SnGe (F-43m, No. 216) was studied in DFT (r2SCAN), where its electronic density of states near the Fermi level (within about 0.4 eV) equals 0.036 states/eV per atom, its Voigt–Reuss–Hill shear modulus equals 36.16 GPa, its VRH-averaged elastic modulus E equals 88.89 GPa, its second-order elastic constant C11 equals 89.07 GPa, its second-order elastic constant C12 equals 37.48 GPa and its second-order elastic constant C44 equals 45.35 GPa.
The (100) surface of Fe2AlB2 (Cmmm) (4.3 Å film) was studied in DFT (PBEsol), where its surface energy per unit area equals 3.30 J/m^2.
Sr₂SeS(110) (P4/mmm, No. 123) (15.5 Å thin film) was studied in PBE+D3(BJ), where its E_vac − E_CBM equals 2.17 eV.
Within DFT (PBEsol), BaGa₂H₂ (P-3m1, No. 164) is found to have an electronic density of states near the Fermi level (within about 0.4 eV) of 0.069 states/eV per atom.
Within hybrid DFT (HSE06), a neutral Cd vacancy in CdHgSSe (P3m1, No. 156) (periodic cell with 36 atoms) is found to have a computed maximum gap around the Fermi energy of 0.593 eV, a computed ε(lowest unoccupied) − ε(highest occupied) of 0.049 eV and a largest atomic spin magnetic moment of 0.213 Bohr magnetons.
Within PBE+D3(BJ), a 2D form of SbVC₂ (R3m, No. 160) (1 ML) (remark: doubtful) is found to have an E_vac − E_CBM of 5.26 eV.
Within DFT (r2SCAN), a neutral Ni vacancy in CoNi₃Si₈ (Pm-3m, No. 221) (periodic cell with 24 atoms) is found to have an electronic density of states near the Fermi level (within about 0.4 eV) of 0.201 states/eV per atom.
Ta₅As₄ (I4/m, No. 87) was studied in DFT (r2SCAN) (remark: doubtful: it includes the strain energy of another functional's geometry), where its enthalpy of formation equals -0.59 eV atom⁻¹.
Within PET-MAD-S 1.6+D3(BJ) (machine-learned potential), GaAlTe₂ (P3m1, No. 156) (remark: without LO-TO splitting) is found to have an ω_max(Γ) of 394 cm⁻¹.
A 2D form of WVS₄ (Pmmn, No. 59) (2-layer stack) was studied in PBE+SOC, where its density of states at the Fermi level equals 0.491 states/eV per atom.
Si₃GeSn₂ (I-4m2, No. 119) was studied in PET-MAD-S 1.6 (machine-learned potential), where its volume per atom equals 25.3 Å³ per atom.
Within GLLB-SC, zinc-blende GaP (F-43m) is found to have an electron effective mass m* of 0.31 m0. In the lab, it shows an electron mass of 0.25 m_e (n-type, cyclotron mass, B along [100], pulsed-field cyclotron resonance).